First-principles data

Calculations on arsenic at the phosphorus position in Cs2PSe5 (space group P-1) (sublattice concentration 1/4) with r2SCAN yield a computed largest Eg near the Fermi energy of 1.647 eV and a computed energy separation between the highest filled and lowest empty states of 1.647 eV.
Calculations on Se substituting for P (site 3 of 5) in In5GaP5Sb (space group Pmm2) (1 in 20) with PBEsol yield a substitutional energy of 0.04 eV.
With HSE06, we obtain for a neutral zirconium interstitial in HfZr3Ti4N4 (hafnium zirconium titanium nitride) (space group Pm) (24-atom cell, μi = μi(pure element)) (remark: doubtful: it includes the strain energy of another functional's geometry) a formation energy of 4.91 eV.
Calculations on the (11-20) surface of CoRhF6 (space group R-3) (9.9 Å film) with r²SCAN+rVV10 yield an E_vac − E_CBM of 7.55 eV.
With LDA, we obtain for the (010) surface of Ga2Al3PAs4 (space group Imm2) (8.0 Å film) an E_vac − E_CBM of 4.23 eV.
With r2SCAN, we obtain for TiTaNbRh intermetallic (space group P4mm) a volume of 16.5 Å³ per atom.
With PBEsol, we obtain for Al substituting for Si (site 3 of 4) in Pt3Ni3Ge2Si4 (space group Pmm2) (1 in 16) a mean density of states in a window of roughly ±0.4 eV centred on EF of 0.270 states/eV per atom.
With MS-PBEl, we obtain for indium at the zinc position (site 5 of 5) in CdZn5S2Se4 (space group P1) (sublattice concentration 1/10) (remark: doubtful: it includes the strain energy of another functional's geometry) a substitutional energy of 1.36 eV.
With PET-OMat-S+D3(BJ) (machine-learned potential), we obtain for LaH2I (space group P-3m1) a compression modulus of 34 GPa.
Calculations on Cu substituting for Mg in MgZrSb2 (space group P-3m1) (1 in 9) with PBEsol yield a substitutional energy of 1.14 eV.
Calculations on the (1 1 0) surface plane of AuCu2Zn intermetallic (space group Pmmm) (thickness t = 17.4 Å) with MVS yield a mean density of states in a window of roughly ±0.2 eV centred on EF of 0.279 states/eV per atom.
Calculations on the (11-20) surface plane of K2Na2HgAs2 (potassium sodium mercury arsenide) (space group R-3m) (thickness t = 10.6 Å) with BLYP yield an E_vac − E_CBM of 1.76 eV.
With r2SCAN, we obtain for copper at the ruthenium position in RuNi3Al4 intermetallic (space group Cmmm) (sublattice concentration 1/4) an a-axis length of 5.763 angstrom, a unit cell dimension b of 8.221 angstrom, a length of lattice vector c of 4.097 angstrom, a mean dopant-site bond length (CN = 14) of 2.669 angstrom and a change in cell volume per atom of -0.382 %.
Calculations on Ce2U2B3C5 (space group Pmm2) with SevenNet-0 (machine-learned potential) yield a θD from the mean sound velocity of 389.2 K.
Calculations on the (001) surface of Fe3Co4 (space group I4/mmm) (9.8 Å film) with PBEsol yield a surface energy γ of 2.75 J/m².
Calculations on a neutral zirconium vacancy in Zr2Ir3In2 intermetallic (space group R-3m) (28-atom cell, μi = μi(pure element)) with PBEsol yield a formation energy of 4.16 eV.